{"compound": "dication [Rh(C2H4NO2)(H2O)4]²⁺ in water", "system": "octahedral, singlet, ligand bound by 1 amine N and 1 carboxyl O; ligand, in any protonation state: glycinate", "method": "B3LYP-D4/C-PCM with no outer waters", "harmonic frequency of the highest-energy normal mode [cm^-1]": 3783}
{"compound": "hexagonal GeO2", "system": "sulfur substituting for oxygen (S_O), spin-polarized, total moment 0 μB at charge state +2 and 1 μB at charge state +1, not the lowest-energy structure but a metastable one at charge state +1", "method": "HISS", "remark": "it has rearranged away from the named sites; the same atoms are lower as another defect; this method missed its lab check", "(2+/+) level relative to the valence band maximum [eV]": 3.73, "(2+/+) level's depth below the conduction band minimum [eV]": 3.18}
{"compound": "Mn in bcc Mo (at the Σ13 (510)[001] STGB)", "system": "dopant on Mo site, 1.32 dopant atoms/nm²", "method": "LDA + Landauer transport", "remark": "the same calculation in r2SCAN missed its lab check on pure metals' clean boundaries; the functionals differ widely on the added resistance; what a magnetic solute adds depends strongly on the functional; the functionals differ on the solute's moment; may not be converged; its magnetic state is unsure", "specific resistance of the spin-up channel [fΩ m²]": 1.11, "spin-down RA product [fΩ m²]": 1.11}
{"compound": "O_2Ge≡Si• center near the SiO2/Ge(001) interface", "system": "1.1 Å into the amorphous SiO2 from interface 2, total charge 0, reaction: Si• + H2 → Si-H + H", "method": "r2SCAN+rVV10", "remark": "one path at one site in one model; the bonds that change differ from those named; an end point may not be fully relaxed; the same calculation in HSE06 missed its lab check", "ΔE(∞), reactants and products each at infinite separation [eV]": 0.87}
{"compound": "reaction CO* → C* + O* on Si-terminated ZrSi2(021) (axes c < a < b)", "method": "optB88-vdW//rev-vdW-DF2", "remark": "the same calculation in rev-vdW-DF2 missed its lab check", "forward activation barrier from the adsorbed reactant [eV]": 0.86, "apparent activation energy relative to the gas-phase reactant [eV]": -0.25}
{"compound": "amorphous In-Zn-O with In:Zn = 1:2", "system": "In atom (bonded to 6 O; 3.68 Å from the defect) at interstitial H (charge -1; as H on metal; nearest metals Zn at 1.6 Å, Zn at 1.8 Å, Zn at 2.5 Å, In at 2.9 Å and Zn at 3.3 Å)", "method": "r2SCAN meta-GGA", "remark": "such values missed their lab check, which had only other elements; a learned potential made the glass; usually not the lowest form at this charge", "C_Q(¹¹⁵In) [MHz]": -146, "asymmetry parameter of the nuclear quadrupole interaction": 0.34}
{"compound": "amorphous In-Zn-O with In:Zn = 5:1", "system": "O atom (bonded to 2 In and 2 Zn at 1.91 to 2.22 Å), defect-free quenched configuration #6", "method": "r2SCAN meta-GGA", "remark": "such values missed their lab check; a learned potential made the glass", "nuclear quadrupole coupling constant C_Q of ¹⁷O [MHz]": -2.28, "asymmetry parameter of the nuclear quadrupole interaction": 0.84}
{"compound": "monoclinic (P21/c) Hf0.5Zr0.5O2 with Al on 12.5% of the cation sites and Mo on 6.25% of the cation sites", "system": "stress-free, one quasi-random Hf13Zr13Al4Mo2O64 cell", "method": "r2SCAN meta-GGA", "remark": "not checked against measurements", "E − E_Pca2_1 [meV per formula unit]": -61.3}
{"compound": "non-crystalline In–Ga–Zn oxide with [In]:[Ga]:[Zn] = 2:1:2", "system": "O atom (bonded to 1 In and 3 Zn at 1.93 to 2.21 Å), defect-free quenched configuration #5", "method": "HSE06 on r2SCAN geometries", "remark": "such values missed their lab check; a learned potential made the glass", "nuclear quadrupole coupling constant C_Q of ¹⁷O [MHz]": 1.73}
{"compound": "β-Si3N4(0001) functionalized with 6.0 NH2 and 6.0 NH per square nanometer", "system": "reaction N-H* + SiHMe3 → N-SiMe3* + H2 (first ligand exchange), 1.50 nm² supercell", "method": "HSE06-D3(BJ)//r2SCAN+rVV10 with a CCSD(T) cluster correction", "remark": "not checked against measurements", "E_ads before reaction (negative = bound) [eV]": -0.40, "reaction energy with reactants and products at infinite separation [eV]": -0.86, "E(adsorbed products before desorption) − E(separated reactants) [eV]": -0.91, "gaseous product desorption energy [eV]": 0.04}
{"compound": "monoclinic ZrO2", "space_group": "P21/c", "system": "C on O's site next to La on Zr's site, charge -1, at a 4-fold site of O, C1 symmetry, local vibrational mode: the only one, an asymmetric Zr-C-Zr stretch", "method": "HSE06 at r2SCAN's lattice", "remark": "its lab check passed, but had no case like this", "harmonic frequency ω [cm^-1]": 872}
{"compound": "H-terminated Si(100)-(2×1) (initially one H per dimer atom) with 1.7 H atoms per nm² replaced by I", "system": "recoil ejection of SiI from the surface, SiI recoiling as a unit along the outward normal, bound to the surface by 3 Si–Si bonds, its Si initially 2.28 Å below the uppermost atom, 1.18 nm² supercell at 0 K", "method": "r2SCAN meta-GGA", "mean d_Si-Si to the surface prior to the kick [Å]": 2.37, "Si-I bond length within the group before the kick [Å]": 2.48, "pre-recoil total Bader charge of the fragment [e]": -0.19}